First-principles data

HISS predicts that an O vacancy in the interfacial region of orthorhombic Hf0.5Zr0.5O2(100) on amorphous SiO2 (interface 1, 3.0 Å deep in orthorhombic Hf0.5Zr0.5O2, 2 bonds to Hf and 2 to Zr) (remark: one site in one model; shallow levels aren't counted; a nearby site is lower; a lower state of another sort isn't counted) has a favoured charge state with the Fermi level at the valence band edge of orthorhombic Hf0.5Zr0.5O2 of 2 e and a preferred charge state with E_F at the bottom of the conduction band of orthorhombic Hf0.5Zr0.5O2 of -2 e.